{"compound": "GeLi2O4Pb", "space_group": "I-42m", "method": "HSE06+D3", "calculated Eg (direct) [eV]": 4.38, "calculated SOC-corrected band gap [eV]": 3.24, "density [g/cm^3]": 6.37, "decomposition energy (negative if stable) [meV per atom]": 58}
{"compound": "Fe2MgO6Pd", "space_group": "R3", "method": "HSE06", "calculated Eg (direct) [eV]": 2.72}
{"compound": "pyrochlore Hg2Nb2O7", "method": "HSE06", "calculated Eg (direct) [eV]": 2.65, "calculated SOC-corrected band gap [eV]": 1.99, "density [g/cm^3]": 8.13, "decomposition energy (negative if stable) [meV per atom]": 4, "experiment": "band gap 1.8 eV"}
{"compound": "GeOSm", "space_group": "R-3m", "method": "HSE06", "remark": "4f levels left out", "calculated Eg (direct) [eV]": 1.68, "calculated SOC-corrected band gap [eV]": 1.29}
{"compound": "CaGe(BO3)2", "space_group": "R-3", "method": "HSE06", "calculated Eg (direct) [eV]": 6.98, "density [g/cm^3]": 3.81, "decomposition energy (negative if stable) [meV per atom]": 16}
{"compound": "BiCoS", "space_group": "P213", "method": "HSE06", "calculated Eg (direct) [eV]": 1.09, "calculated SOC-corrected band gap [eV]": 0.75}
{"compound": "CaMg3O12Si4", "space_group": "C2", "method": "r2SCAN", "calculated Eg (direct) [eV]": 5.67}
{"compound": "AlLuO3", "space_group": "Pnma", "method": "HSE06", "calculated Eg (direct) [eV]": 7.72}